Calculated properties

rhombohedral CoPtGe$_{4}$(11-20) slab in R-3m, #166, 6.1 Å thick layer | BEEF-vdW (remark: doubtful: it includes the strain energy of another functional's geometry) | specific surface energy 0.86 J/m²
Mg3Cd3S4Te2 in Pm, neutral Mg vacancy (site 1 of 3), 24-atom cell, from the pure elements | DFT (r2SCAN) | defect formation enthalpy ΔH$_{f}$ 4.98 eV
Li$_{2}$TlCl$_{3}$, slab model of the (010) surface, ~8 Å thick, indexed on the ordered crystal's axes | DFT (PBEsol) | electron affinity χ 2.94 eV
C54 TiSi$_{2}$(110) slab, 4.1 Å thick layer | DFT (r2SCAN) | specific surface energy 2.02 J/m²
δ-Pd$_{2}$Al$_{3}$, Ag-on-Pd substitution, 1-in-18 replacement | rVV10 (remark: doubtful: it includes the strain energy of another functional's geometry) | substitutional energy 1.74 eV
tetragonal Ta$_{5}$Fe(110) slab in P4/mmm, #123, 9.0 Å thick layer | AM05 | work function φ 4.18 eV
monoclinic Ba$_{4}$SrCaO$_{6}$ in C2/m, #12 | MACE-MPA-0 (machine-learned potential) | volume per atom 19.8 A^3/atom
hexagonal Au$_{2}$Sn$_{3}$ in P6$_{3}$/mmc, #194 | DFT (PBEsol) | B$_{0}$ 82 GPa
monoclinic AuSb$_{2}$S$_{2}$ in P2$_{1}$/m, #11 | r2SCAN+rVV10 | mean interlayer d-spacing 8.245 Å
monoclinic W$_{3}$MoSSe$_{7}$ in Cm, #8, neutral vacant W site (next to 6 Se), 24-atom host supercell, chemical potentials taken from the elemental phases | MS-B86bl (remark: doubtful: it includes the strain energy of another functional's geometry) | defect formation enthalpy ΔH$_{f}$ 4.61 eV
tetragonal Y$_{5}$Al$_{3}$C$_{4}$ in P4/mbm, #127, B-on-C substitution (next to 2 Al), 6.25% B-doped | DFT (r2SCAN) | a-axis lattice constant 10.92 Å | length of lattice vector c 3.536 Å | average distance from the dopant site to its 2 nearest neighbors 2.121 Å | volume change per atom 0.922 %
Mg3In in P63/mmc, neutral Mg-on-In antisite, 24-atom cell | DFT (PBEsol) | DOS near E$_{F}$ (about ±0.4 eV) 0.423 states/eV per atom
IrRh$_{4}$, slab model of the (110) surface, t$_{film}$ ≈ 8 Å, surface ∥ parent {210}_cubic, outermost Rh → Cu | HSE12s | theoretical band-gap energy 0.00 eV
Rb3RhF6 in P-3m1 | hybrid DFT (HSE06) | formation energy per atom -2.50 eV/atom
tetragonal MgRh$_{4}$Ge$_{6}$ in I-42m, #121 | optB88-vdW | DOS near E$_{F}$ (about ±0.4 eV) 0.228 states/eV per atom
tetragonal Cr$_{2}$As(100) slab in P4/nmm, #129, 8.7 Å thick layer | PBEsol+DMFT | largest long-lived d-shell local moment in the paramagnetic state 3.792 μB | largest instantaneous d-shell magnetic moment 3.971 μB